Computed values

Within HSE06, Pt substituting for V in VCo3 in Pm-3m (1 in 8) is found to have a substitution energy E_sub of 2.89 eV.
Nb at the Ti position (NbTi) (12-fold site) in Ti6Ga2C in P4/mmm (1 of 24 replaced) was studied in PBEsol, where its substitution energy E_sub equals 0.10 eV.
Bi substituting for Mn in L12 MnPt3 in Pm-3m (1 in 8) was studied in HSE06 (remark: doubtful: it includes the strain energy of another functional's geometry), where its substitution energy E_sub equals 1.63 eV.
Within PBEsol, Zn at the Ni position (ZnNi) in NiCuSn2 in Pmma (1 of 8 replaced) is found to have a substitution energy E_sub of 0.70 eV.